First-principles data

[RPBE] diffusion of the interstitial O along the (101)[010] symmetric tilt grain boundary in θ-CuAl2 (remark: not checked against measurements; a lower structure of the clean boundary exists): energy barrier to migration along [010] = 1.91 eV, energy barrier to migration along [-101] = 1.91 eV, lowest activation energy for migration along the boundary minus that in the bulk = 0.84 eV, migration barrier in the easiest direction minus the bulk's, plus the segregation energy = 0.34 eV